Calculated properties

compound, theory, formation enthalpy [eV per atom]
tetragonal NbRu, PBEsol, -0.18